{"compound": "cubic strontium titanate", "space_group": "Pm-3m", "system": "H(i)^0, 40 atoms per supercell, pure elements as reference", "method": "SCAN", "remark": "doubtful: it includes the strain energy of another functional's geometry", "E_f [eV]": 3.5}
{"compound": "rock-salt NbC", "space_group": "Fm-3m", "system": "neutral Nb vacancy, 32-atom cell, Nb-rich", "method": "SCAN", "remark": "doubtful: it includes the strain energy of another functional's geometry", "E_f [eV]": 4.4}
{"compound": "Ga4CaO7", "space_group": "C2/c", "system": "V(O)^0 (site 3 of 4), 24 atoms per supercell, pure elements as reference", "method": "DFT (PBE)", "E_f [eV]": 4.1}
{"compound": "lanthanum hexaboride", "space_group": "Pm-3m", "system": "B(i)^0, La-rich limit, 28-atom supercell", "method": "DFT (PBEsol)", "E_f [eV]": 4.7}